Task: estimate the r²SCAN+rVV10 result for 2H-niobium(IV) sulfide.
Answer: average DOS within approximately ±0.2 eV of the Fermi level 0.895 states/eV per atom

Q: What does DFT (r2SCAN) give for CaBa₃ [Fm-3m]?
A: The average DOS within approximately ±0.2 eV of the Fermi level is 1.589 states/eV per atom, the average Fermi velocity is 2.068 10⁵ m/s, the Voigt–Reuss–Hill shear modulus is 6.00 GPa, the Hill Young's modulus EH is 14.88 GPa, the elastic stiffness c11 is 13.02 GPa and the elastic stiffness c12 is 7.79 GPa.

Task: estimate the DFT (r2SCAN) result for Ti₃Ge [Pm-3n] (with the lattice vectors of Ti₃Sn).
Answer: average DOS within approximately ±0.2 eV of the Fermi level 0.734 states/eV per atom, spin polarization near EF -4.09 % and maximum local spin moment 0.879 μB

Q: What does TM give for Zr₂Ta₂Au [I4/mmm]?
A: The average DOS within approximately ±0.2 eV of the Fermi level is 0.991 states/eV per atom.

Task: estimate the N12-SX result for ZrC2 [P6/mmm].
Answer: average DOS within approximately ±0.2 eV of the Fermi level 0.237 states/eV per atom and average Fermi velocity 10.02 10⁵ m/s

Task: estimate the hybrid DFT (HSE06) result for YAuNiGe₂ [I-4m2].
Answer: average DOS within approximately ±0.2 eV of the Fermi level 0.297 states/eV per atom

Task: estimate the DFT (r2SCAN) result for ZrAlZn [I4mm].
Answer: average DOS within approximately ±0.2 eV of the Fermi level 0.526 states/eV per atom and average Fermi velocity 5.063 10⁵ m/s

Q: What does EV93 give for BaFeRhP2 [I-4m2] (+0.5% uniaxial strain along [001])?
A: The average DOS within approximately ±0.2 eV of the Fermi level is 0.370 states/eV per atom.

In the lab, unstrained Ta (Im-3m) shows a plasma energy of 6.2 eV.
Task: estimate the DFT (r2SCAN) result for Ta (elemental tantalum) [Im-3m] (under +6.75% shear between [110] and [001]).
Answer: average DOS within approximately ±0.2 eV of the Fermi level 1.330 states/eV per atom, average Fermi velocity 5.875 10⁵ m/s, isotropically averaged Drude plasma energy 8.840 eV, orientationally averaged ρλ figure of merit 4.276 10⁻¹⁶ Ω m², strain energy per atom 19.30 meV per atom and shear stress τ 4.885 GPa

Q: What does TM give for Hf₂TiZrN₄ [P2/m]?
A: The average DOS within approximately ±0.2 eV of the Fermi level is 0.362 states/eV per atom.

Task: estimate the DFT (LDA) result for IrB (iridium monoboride) [Pnma].
Answer: average DOS within approximately ±0.2 eV of the Fermi level 0.118 states/eV per atom and energy relative to the P4/nmm phase -9.38 meV per atom

Q: What does DFT-PBEsol give for Ni₄W [I4/m]?
A: The average DOS within approximately ±0.2 eV of the Fermi level is 0.927 states/eV per atom.

Q: What does DFT (LDA) give for TiRhAu [C2/c]?
A: The average DOS within approximately ±0.2 eV of the Fermi level is 0.475 states/eV per atom.

Q: What does DFT-PBEsol give for LaSc₄ [I4/mmm] (under uniaxial strain of +2.4% in the [001] direction)?
A: The average DOS within approximately ±0.2 eV of the Fermi level is 1.863 states/eV per atom.

Task: estimate the PBEsol+D3(BJ) result for In₂SnPb [I-4m2] (under uniaxial strain of -1% in the [010] direction).
Answer: average DOS within approximately ±0.2 eV of the Fermi level 0.540 states/eV per atom

Task: estimate the PBEsol+D3(BJ) result for PTeSe [C2/m].
Answer: average DOS within approximately ±0.2 eV of the Fermi level 0.140 states/eV per atom